According to r²SCAN+rVV10, Ru2Cl3Br3 (Amm2) (+3% uniaxial strain along [100]) has a near-Fermi-level density of states (DOS, window half-width ≈ 0.2 eV) of 0.769 states/eV per atom.